Calculated properties

NaCl-type NaI (100) covered by hexagonal Ti2AlC (0001), coincidence cell 2 by r2SCAN+rVV10 with HSE06 band edges (remark: this method failed a lab check: a barrier's change between two metals on one substrate) → barrier height ΦBn 0.0762 eV, barrier height ΦBp 4.39 eV